With B3LYP-D4/C-PCM, we obtain for the second transition state in the aqueous cleavage of the Si-O bond of SiF3-OPO(OH)2 (a cluster model of phosphosilicate glass) by HF2⁻ (3 further explicit waters, etchant at 1 mol/L, associative path; at this point: 2 H transfers) an internuclear distance of the scissile Si–O bond to the leaving group of 1.659 Å and an imaginary frequency magnitude of 399 cm-1.
Calculations on dichlorobis(cyclopentadienyl)hafnium adsorbed on a full inhibitor layer of acetic acid (bound by AcOH + OH* → C2H3O2* + H2O; 6.7 per nm²), less one molecule per cell, on amorphous HfO$_2$ with 6.7×10¹⁴ OH/cm² (slab cell with a surface area of 1.19 nm²) with ωB97M-V//r2SCAN+rVV10 (remark: not checked against measurements; a better pose may have been missed; one patch of a glass that a learned potential made) yield a molecular adsorption energy, E(surface + molecule) − E(surface) − E(molecule) of -0.88 eV.
With r2SCAN + Boltzmann transport with a constant mean free path, we obtain for AuPb2 (I4/mcm) (r2SCAN structure) (remark: not checked against measurements) a three-axis average of the transverse orbital MR at a field-mean free path product of 100 T nm of 1.9 %, a three-axis average of the transverse orbital MR at a field-mean free path product of 1000 T nm of 44 %, an orbital magnetoresistance with field parallel to current (average of three axes, B times mean free path = 100 T nm) of 1.1 % and an orbital magnetoresistance with field parallel to current (average of three axes, B times mean free path = 1000 T nm) of 26 %.
Calculations on Ta$_{\mathrm{Al}}$ in wurtzite AlN (P6$_3$mc) with G0W0 from r2SCAN + r2SCAN relaxation energies (remark: spin-orbit coupling matters here, and is left out; less sure for a partly filled d or f shell; the host's gap may be too narrow; not converged with the cell's size; not checked against measurements) yield a (+2/+1) double donor level above the valence band of 3.68 eV.
Calculations on Zn$_{\mathrm{i}}$ in zinc-blende SiC (defects of charge +2 at 1 × 10²⁰ cm⁻³, no scattering by free electrons or holes) with PBEsol (partly with r2SCAN force constants) + T-matrix and Boltzmann transport (remark: the same calculation in r2SCAN missed its lab check on dopants that give free carriers; the defect's scattering is probably a little low) yield an average phonon-defect scattering rate at 2 THz due to force-constant changes only of 0.12 ns⁻¹, an average phonon-defect scattering rate at 3 THz due to force-constant changes only of 0.71 ns⁻¹, an average phonon-defect scattering rate at 4 THz due to force-constant changes only of 2.7 ns⁻¹, an average phonon-defect scattering rate at 6 THz due to force-constant changes only of 21 ns⁻¹, an average phonon-defect scattering rate at 8 THz due to force-constant changes only of 99 ns⁻¹ and an average phonon-defect scattering rate at 12 THz due to force-constant changes only of 160 ns⁻¹.
Calculations on the substitution of NH$_3$ for H$_2$O in aqueous [Zn(NH$_3$)$_2$(H$_2$O)$_4$]²⁺ to form [Zn(NH$_3$)$_3$(H$_2$O)$_3$]²⁺ with r2SCAN-D4/SMD//B3LYP-D4 with 12 explicit outer waters (remark: the same calculation in ωB97M-V/SMD missed its lab check; the method's mean absolute error on like measurements is 1.9 log units) yield a lg K for complex formation at 25 °C of 2.1.
Calculations on HCOOH* → CHOH* + O* on Mo(110) precovered with 5.3 Cl/nm² (lateral cell area: 1.12 nm²) with harmonic transition-state theory on RPBE//rev-vdW-DF2 (remark: the barrier may be too high, as the path starts above the reactants' lowest state; the layer rearranges into a higher form than its reference, and a lower one may exist; any barrier to entering the layer is left out) yield a common logarithm of the reaction probability per surface collision from the gas phase at 300 °C, layer blocking not included of -7.5.
With ωB97M-V//ωB97X-D3(BJ), we obtain for gaseous MoH6 (name: molybdenum hexahydride) a Mo 4d weight in the hole orbital created by vertical ionization of 70 %, a H 1s weight in the hole orbital created by vertical ionization of 28 % and an RMS radius of the vertically ionized orbital of 1.4 Å.
Calculations on one N atom captured by the Al monovacancy in OsAl (Pm$\bar{3}$m) with RPBE on rescaled r2SCAN geometries (remark: not checked against measurements; the lone vacancy reconstructs, with one Os atom moved from its own site to a site of Al) yield a log10 of the vacancy-to-host-atom ratio at which half of the nitrogen is trapped at 100 °C of -11.1, a log10 of the vacancy-to-host-atom ratio at which half of the nitrogen is trapped at 400 °C of -6.3 and a log10 of the vacancy-to-host-atom ratio at which half of the nitrogen is trapped at 800 °C of -4.0.
With r2SCAN + defect scattering theory, we obtain for Hf$_{\mathrm{Co}}$ in CoSi (P2$_1$3) (remark: not checked against measurements; only the initial slope, as a whole at.% may add far less; may not be converged with the cell's size) a specific residual resistivity (dilute limit) of 3490 μΩ cm per at.%.
With ωB97M-V/C-PCM//B3LYP-D4 with no outer waters, we obtain for the aqueous equilibrium [Zn(H2O)6]²⁺ + C10H12N2O8⁴⁻ ⇌ [Zn(C10H12N2O8)]²⁻ + 6 H2O (ligand, in any protonation state: ethylenediaminetetraacetate) (remark: the same calculation in ωB97M-V/SMD missed its lab check) a lg K for complex formation at 25 °C of 57.0.
With r2SCAN on r2SCAN+rVV10 geometries, we obtain for a surface O atom (bonded to 3 Al; accepting an H bond from O; 2.9 Å below the adsorbate-free surface's top heavy atom) beside reacted MeSO3H (split into CH3O3S (on Al) and H (on O)) on a-Al$_2$O$_3$ with OH coverage of 7.2 nm⁻² (θ = 0.90 nm⁻²) (remark: one small patch, and a learned potential made the glass; the surface is metastable, as it has a lower form; other products may be lower) a ground-state Bader charge of O of -1.63 e and a QTAIM charge of O in the presence of the core hole, including the hole's charge of -0.94 e.